DFT results

Ruddlesden-Popper-type Ca3Ti2O7, (001) film at 0% biaxial strain, space group Cmc21 by r²SCAN+rVV10 (remark: not checked against measurements) → average Ca–ligand bond length 2.422 Å, length of the shortest bond to any calcium atom 2.272 Å, effective number of neighbours coordinating calcium 6.6, largest deviation of Ca from its ideal lattice site 0.24 Å, average Ti–ligand bond length 1.951 Å, length of the shortest bond to any titanium atom 1.921 Å
perovskite CaTiO3 with 1 Y for Ti and 1 Nb for Ti in 8 formula units, lowest arrangement found, stress-free, space group P1 by r²SCAN+rVV10 (remark: not checked against measurements) → average Ca–ligand bond length 2.447 Å, length of the shortest bond to any calcium atom 2.273 Å, effective number of neighbours coordinating calcium 7.1, largest deviation of Ca from its ideal lattice site 0.36 Å, average Ti–ligand bond length 1.949 Å, length of the shortest bond to any titanium atom 1.830 Å
Ca-doped SrTiO3 perovskite (3 Ca replacing Sr per 8 f.u.), one quasi-random cell, stress-free, space group Pm by r²SCAN+rVV10 (remark: not checked against measurements) → average Ca–ligand bond length 2.574 Å, length of the shortest bond to any calcium atom 2.413 Å, effective number of neighbours coordinating calcium 9.1, largest deviation of Ca from its ideal lattice site 0.23 Å, average Sr–ligand bond length 2.679 Å, length of the shortest bond to any strontium atom 2.484 Å
perovskite CaTiO3, (001) film at +3% biaxial strain, space group Pmn21 by r²SCAN+rVV10 (remark: not checked against measurements) → average Ca–ligand bond length 2.492 Å, length of the shortest bond to any calcium atom 2.302 Å, effective number of neighbours coordinating calcium 7.6, largest deviation of Ca from its ideal lattice site 0.29 Å, average Ti–ligand bond length 1.938 Å, length of the shortest bond to any titanium atom 1.869 Å